Calculations on Heusler ScCu2In [Fm-3m] with HSE06 hybrid DFT (remark: not checked against measurements) yield a product of bulk resistivity and electron mean free path, ρ₀λ, for constant mean free path of 14.9 ×10⁻¹⁶ Ω m².
Calculations on the reaction O-H* + MoCl5 → O-MoCl4* + HCl at a full inhibitor layer of acetylacetone (enol) (bound by Hacac + OH* → C5H7O2* + H2O; 3.6 per nm²), less one molecule per cell, on amorphous Al$_2$O$_3$ film surface with an areal OH density of 7.2/nm² (supercell area of 1.11 nm²) with HSE06-D3(BJ)//r2SCAN+rVV10 (remark: not checked against measurements; one patch of a glass that a learned potential made; the slab has a lower form; the top may be a constrained point on the way into the layer) yield an E$_{TS}$ − E(separated reactants) of -0.37 eV and a transition-state destabilization by the inhibitor (positive if raised), inhibited minus uninhibited surface at their respective best sites of 1.08 eV.
With rev-vdW-DF2, we obtain for B in place of one Si atom 4.5 Å below the Si-terminated hexagonal MoSi2(10-11) surface (remark: this method missed its lab check on pure metals) a formation energy of substitutional B at the Si site relative to BH$_3$(g) − 3/2 H$_2$(g) and Si(s) of 0.35 eV.
Calculations on the O$_2$ interstitial in amorphous InGaZnO$_4$ with a low mass density of 5.53 g cm⁻³ (adjacent to a void, where the charge 0 state is a triplet O$_2$ molecule with no metal bound to either O) with HSE06 (relaxed in HSE06) (remark: a learned potential made the glass; not checked against measurements, and a related check on crystals missed; one site in one model; the glass itself moved as HSE06 relaxed it) yield a U_eff of 0.37 eV.
Calculations on the V + Hf system (two neutral atoms in free space) (most stable electronic state found, E = 0 for the dissociated atoms) with scalar-relativistic Hartree-Fock (remark: not checked against measurements) yield an interatomic potential at 0.7 Å of 636.2 eV, an interatomic potential at 0.8 Å of 367.1 eV and an interatomic potential at 0.9 Å of 217.3 eV.
Calculations on the etch step ClF3(g) → ClF2 (near the surface, with no covalent bond to it) + F (on 1 S), where the ClF2 is held as an anion (ClF3 breaking its Cl-F bond) on monolayer WS2 (in-plane cell area of 1.39 nm²) with r2SCAN+rVV10 yield a fluorine–chlorine separation in the transition state for the bond that breaks of 2.06 Å.
Calculations on a Ga atom (bonded to 5 O; 3.86 Å from the defect) at interstitial H (charge +1; as a hydroxyl; nearest metals Ga at 2.5 Å, In at 2.7 Å, Ga at 2.8 Å, Zn at 2.8 Å and In at 2.9 Å) in amorphous In-Ga-Zn-O (In:Ga:Zn = 2:2:1) with r2SCAN meta-GGA (remark: not checked against measurements; a learned potential made the glass; without the cell's charged background, about 0.2 eV higher per unit of positive charge; with the core hole its sign may differ) yield a Ga 1s binding energy shift in the initial-state approximation, relative to the Ga mean in the pristine film of 0.03 eV and an initial-state ΔBE(Ga 1s) vs. the same atom without the defect of 0.17 eV.
With r2SCAN with HSE06 band edges, we obtain for Si on the Y site (Si$_\text{Y}$) in YAG (yttrium aluminium garnet) [#230] (chemical potentials referenced to the elemental phases) (remark: not checked against measurements) a defect formation energy at mid-gap of 6.01 eV and a thermodynamically stable charge state at E$_F$ = E$_{VBM}$ + E$_g$/2 of 1 e.
With r2SCAN+rVV10, we obtain for Sn adatom on free-standing graphene with a F-passivated six-atom pore (one ring missing), one F on each of the 6 rim atoms (at the saddle point for penetration through the sheet) (remark: the highest hop lies on one face, not in the crossing) an E$_{def}$ of the sheet of 2.92 eV.
Calculations on InAs (F-43m) at a substitutional Zn doping level of 5.6×10²⁰ cm⁻³ (In-site dopant fraction x = 3.12%) (periodically arranged neutral impurities, cell dimensions from r2SCAN+rVV10 for the undoped crystal, no spin-orbit interaction) with HSE06 on r2SCAN geometries (remark: not checked against measurements) yield a Fermi level position below the valence band maximum of 0.190 eV and an E$_C$ − E$_F$ of 0.564 eV.
Calculations on the step Rh(CH$_2$CHCH$_2$)$_3$* + O* → Rh(CH$_2$CHCH$_2$)$_2$(CH$_2$CHCH)* + OH* on Rh(111) with a preadsorbed O coverage of 5.1 nm⁻² (A = 1.57 nm²) with RPBE//rev-vdW-DF2 yield an activation barrier from reactants adsorbed at infinite separation of 0.89 eV.
Calculations on the reaction C6H5S* + H* → PhSH at a full inhibitor layer of benzenethiol (bound by PhSH + OH* → C6H5S* + H2O; 4.2 per nm²) on amorphous HfO2 with 6.7 OH per nm² (1.19 nm² cell) with transition-state theory on r2SCAN+rVV10 (remark: this method missed its lab check on layers' densities and losses; one patch of a glass that a learned potential made) yield a log10 of the desorption rate constant of the gaseous product in s⁻¹ at 250 °C of 7.3.